In-Ga-Zn oxide (amorphous, 2:3:1 metal atomic ratio), In atom (bonded to 5 O; to 6 O without the defect; 2.54 Å from the defect) at an O vacancy holding one H (charge -1; as H on metal; the missing O was bonded to 1 In, 2 Ga and 1 Zn; nearest metals Zn at 1.6 Å, Ga at 2.0 Å, Ga at 2.1 Å, In at 2.5 Å and Ga at 2.9 Å)
functional: r²SCAN
remark: such values missed their lab check, which had only other elements; a learned potential made the glass; it may ionize in a larger cell; metals trap two of the electrons, and in HSE06 such forms are almost never as stable as charge +1
quadrupole coupling C_Q of ¹¹⁵In: 120 MHz
field-gradient asymmetry η: 0.69

amorphous In-Zn oxide (In:Zn = 1:2), O atom (bonded to 1 In and 3 Zn; 2.98 Å from the defect) at an O vacancy holding one H (charge +1; as H on metal; the missing O was bonded to 2 In and 2 Zn; nearest metals Zn at 2.0 Å, In at 2.1 Å, Zn at 2.1 Å, In at 2.5 Å and Zn at 2.9 Å)
functional: r²SCAN
remark: not checked against measurements; a learned potential made the glass; without the cell's charged background, about 0.2 eV higher per unit of positive charge; with the core hole its sign may differ
initial-state O 1s binding-energy shift (relative to its element's mean in the defect-free film): 0.20 eV
initial-state O 1s binding-energy shift (relative to the same atom without the defect): -0.07 eV

atomic Al adsorbed on Al/Rh-terminated RhAl(110) precovered with 5.9 P per nm², lateral cell area: 1.01 nm²
functional: rev-vdW-DF2
remark: the surface itself rearranges
net Bader charge on the adsorbate: 1.81 e
work function change on adsorption: -0.10 eV
highest harmonic wavenumber of the adsorbate: 313 cm-1

amorphous SiO2 slab bearing 4.1 OH per square nanometer of surface, band of the bend of OH bonded to Si (mixed with the motion of the slab's own bonds; the 3rd highest in wavenumber of 3 such; one mode per cell) at the reacting site before the step O-H* + Hf(NEtMe)4 → O-Hf(NEtMe)3* + HNEtMe, A_cell = 1.5 nm²
functional: r2SCAN+rVV10
remark: not checked against measurements; one small patch, and a learned potential made the glass; less sure, as it couples to atoms that were held
infrared intensity (per cell, field normal to the surface): 14 km/mol

W (space group Im-3m, No. 229), ordered Se-for-W substitution (1 per 16 W sites), W15Se cell in Pm-3m, no net charge, uniaxial-stress tension in [100], other stress components zero
functional: r²SCAN
true tensile stress (at 1% tensile strain): 3.55 GPa
true tensile stress (at 2.5% tensile strain): 8.44 GPa
true tensile stress (at 5% tensile strain): 15.2 GPa
true tensile stress (at 7.5% tensile strain): 20.3 GPa
true tensile stress (at 10% tensile strain): 23.8 GPa
true tensile stress (at 12.5% tensile strain): 25.9 GPa

zinc-blende GaAs, Sn(Ga)-H(i) complex, charge +1, spin 1/2, about C3v symmetry, nucleus: Ga with 4 As at 2.44 to 2.48 Å and 1 H at 2.74 Å, 4.1 Å from the atom with the most spin, mean of 3 alike
functional: DD-PBE0 on HSE06 geometries
remark: this charge is never the stable one
net spin on the atom (in its Voronoi cell): 0.011 electrons

Ta (space group Im-3m, No. 229), sheared along [-1-11] on (123), cell otherwise free to relax
functional: PBEsol
true shear stress (at 1.4% shear strain): 0.88 GPa
true shear stress (at 3.5% shear strain): 2.15 GPa
true shear stress (at 7% shear strain): 4.12 GPa
true shear stress (at 10.5% shear strain): 5.48 GPa
true shear stress (at 14% shear strain): 6.26 GPa

polar orthorhombic (Pca21) ZrO2 with Be on 3.12% of the cation sites and compensating vacancies on 1.56% of the O sites, Zr31BeO63 SQS (one configuration), (111) film strained biaxially by 0%, collective polarization reversal, o-t-o path
functional: PBEsol
remark: not checked against measurements
switching barrier: 21.0 meV per formula unit
energy of the reversed state relative to the start, with the dopants left in place: 3.3 meV per formula unit
spontaneous polarization (half the charge switched along c): 49.8 μC/cm²

(001) BaTiO3/BaZrO3 perovskite SL, 2 and 2 cation planes in turn, stress-free, space group Pnc2, pseudocubic axes a ≤ b
functional: r2SCAN+rVV10
remark: this method missed its lab check; the cell is polar, so this may be a frozen ferroelectric's response
soft-mode frequency along a: 129 cm-1
soft-mode frequency along b: 129 cm-1
soft-mode frequency along c: 138 cm-1
soft-mode share of the ionic permittivity along a: 0.12
soft-mode share of the ionic permittivity along b: 0.12
soft-mode share of the ionic permittivity along c: 0.26

P21/c monoclinic phase of ZrO2 with Sc dopants on 12.5% of cation sites and Mo co-dopants on 6.25%, no applied stress, one SQS realization with cell contents Zr26Sc4Mo2O64
functional: r2SCAN+rVV10
mean Born effective charge of Sc: 4.04 e
mean Born effective charge of Zr: 5.35 e
mean Born effective charge of Mo: 6.40 e
mean Born effective charge of O: -2.63 e

V_O near the a-Al2O3/β-Ga2O3(-201) interface, 0.8 Å into the β-Ga2O3 from interface 2, total charge +1, reaction: H in the O vacancy → the vacancy + H on a nearby anion
functional: r2SCAN + harmonic transition-state theory
remark: one path at one site in one model; only H's modes are counted; no tunnelling; not checked against measurements
kinetic isotope effect on the forward rate, hydrogen over deuterium (at 125 °C): 1.6
kinetic isotope effect on the forward rate, hydrogen over deuterium (at 400 °C): 1.5
kinetic isotope effect on the reverse rate, hydrogen over deuterium (at 125 °C): 4.1
kinetic isotope effect on the reverse rate, hydrogen over deuterium (at 400 °C): 2.5

zinc-blende GaP (space group F-43m, No. 216), O(P)-V(Ga) complex, charge 0, spin 1, about C3v symmetry, nucleus: Ga with 4 P at 2.36 to 2.37 Å, 4.65 Å from the atom with the most spin, mean of 3 alike
functional: DD-PBE0 on HSE06 geometries
remark: the isotropic part lacks core polarization
isotropic ⁶⁹Ga hyperfine coupling a: -4.77 MHz
axial ⁶⁹Ga hyperfine coupling b (A∥ = a + 2b): -0.13 MHz

iron on the gallium site near the interface of a-Al2O3 on a-InGaZnO4, 0.4 Å into the amorphous InGaZnO4 from interface 2, at a site bonded to 5 O, Fermi level at the VBM of amorphous InGaZnO4, against bcc Fe and α-Ga
functional: HISS
remark: one site in one model; a hybrid's energy for a metal is a doubtful reference; not checked against measurements
formation energy (charge +1): -1.03 eV
formation energy (charge 0): 0.22 eV
formation energy (charge -1): 3.40 eV

titanium on the gallium site near the interface of a-HfO2 on a-InGa3Zn2O8, 0.5 Å into the amorphous InGa3Zn2O8 from interface 2, at a site bonded to 4 O, Fermi level at the VBM of amorphous InGa3Zn2O8, against hcp Ti and α-Ga
functional: HISS
remark: one site in one model; includes a wider rearrangement of the stack; not converged with the cell's size; a hybrid's energy for a metal is a doubtful reference; not checked against measurements
formation energy (charge +1): -6.72 eV
formation energy (charge 0): -2.79 eV

wurtzite AlN, Mg(Al)-S(N) complex, charge +1, spin 1/2, about Cs symmetry, nucleus: N with 4 Al at 1.87 to 1.90 Å, 2.92 Å from the atom with the most spin, mean of 2 alike
functional: HSE06
principal ¹⁴N hyperfine value (smallest in size): -0.71 MHz
principal ¹⁴N hyperfine value (middle in size): -0.72 MHz
principal ¹⁴N hyperfine value (largest in size): 6.79 MHz
core-polarization part of the isotropic ¹⁴N hyperfine coupling: -2.37 MHz

amorphous In-Zn-O with In:Zn = 2:1, O atom (bonded to 3 In at 2.05 to 2.12 Å), defect-free, melt-quenched sample 3
functional: HSE06 on r2SCAN geometries
remark: such values missed their lab check; a learned potential made the glass
quadrupole coupling C_Q of ¹⁷O: 4.23 MHz

MoO2I2(ads) → MoO2I(ads) + I(ads) on Mo(321) at a B precoverage of 16.2 nm⁻², lateral cell area: 1.11 nm²
functional: optB88-vdW//rev-vdW-DF2
remark: the same calculation in rev-vdW-DF2 missed its lab check on clean surfaces' barriers; it may split as it lands; the search may have missed a lower arrangement of the layer; no saddle was found on the path
energy of the proposed path's top above the adsorbed reactant: 0.04 eV

amorphous In-Ga-Zn oxide (In:Ga:Zn = 1:2:1), O atom (bonded to 2 Ga and 2 Zn; 2.50 Å from the defect) at an O vacancy (charge 0; the missing O was bonded to 2 Ga and 1 Zn; nearest metals Zn at 1.6 Å, Ga at 1.7 Å, Ga at 2.3 Å, Ga at 2.8 Å and Zn at 3.7 Å)
functional: r²SCAN
remark: such values missed their lab check; a learned potential made the glass
quadrupole coupling C_Q of ¹⁷O: -4.38 MHz
field-gradient asymmetry η: 0.68

amorphous Ga-Zn oxide (Ga:Zn = 1:5), Zn atom (bonded to 4 O; 3.39 Å from the defect) at an O vacancy (charge +2; the missing O was bonded to 4 Zn; nearest metals Zn at 2.1 Å, Zn at 2.4 Å, Zn at 2.5 Å, Zn at 2.5 Å and Zn at 3.0 Å)
functional: LAK on r2SCAN geometries
remark: such values missed their lab check; a learned potential made the glass
quadrupole coupling C_Q of ⁶⁷Zn: 35.0 MHz

protolytic elimination of HF from RuOClF3 + HCl to form RuOCl2F2 in the gas phase
functional: transition-state theory with Eckart tunneling on PW6B95-D3(BJ)//ωB97X-D3(BJ)
remark: the same calculation in ωB97M-V missed its lab check on rates
log10 of the rate constant in cm³ molecule⁻¹ s⁻¹ (100 °C, high-pressure limit): -18.7
log10 of the rate constant in cm³ molecule⁻¹ s⁻¹ (200 °C, high-pressure limit): -17.6
log10 of the rate constant in cm³ molecule⁻¹ s⁻¹ (300 °C, high-pressure limit): -16.9
log10 of the rate constant in cm³ molecule⁻¹ s⁻¹ (400 °C, high-pressure limit): -16.3

the reaction HBr* → Br* + H* on Al-terminated Al3Ta(110) precovered with 7.2 Br per nm², 1.4 nm² cell
functional: harmonic transition-state theory on rev-vdW-DF2
remark: this method missed its lab check on clean surfaces' barriers; the layer has a lower arrangement that the search missed; the surface itself rearranges; may include a further rebuilding of the surface; any barrier to entering the layer is left out; the saddle is mainly another motion than the bond's breaking
log10 of the reaction probability per collision from the gas (300 °C, if the layer doesn't block it): -3.2

hexagonal La2O3 (space group P-3m1), Y on La's site next to interstitial H, charge 0, spin 1/2, about Cs symmetry, nucleus: La with 7 O at 2.36 to 2.76 Å, 4.81 Å from the atom with the most spin, mean of 2 alike
functional: HSE06
remark: this charge is never the stable one; the isotropic part lacks core polarization
isotropic ¹³⁹La hyperfine coupling a: 23.2 MHz
axial ¹³⁹La hyperfine coupling b (A∥ = a + 2b): 3.64 MHz

P(CH3)3 adsorbed on Al/Cu-terminated η2-CuAl(001) (axes b < c < a)
functional: RPBE//rev-vdW-DF2
remark: the same calculation in rev-vdW-DF2 missed its lab check on binding energies
harmonic free energy of adsorption at 10 Pa (200 °C): 0.62 eV
harmonic free energy of adsorption at 10 Pa (300 °C): 0.86 eV
harmonic free energy of adsorption at 10 Pa (400 °C): 1.10 eV

bare α-Al2O3(0001), one impact of a neutral 25 eV Ar atom, incident along the normal, on a line that passes 0.74 Å from O 0.1 Å below the top and 1.36 Å from Al at the top, slab at 0 K, at the moment of the greatest force on the projectile
functional: r2SCAN molecular dynamics
remark: one trajectory, not a mean
force on the projectile: 28.1 eV/Å
distance from the projectile to the nearest O atom: 1.71 Å
depth of the projectile (below the host's highest atom, negative above it): -1.01 Å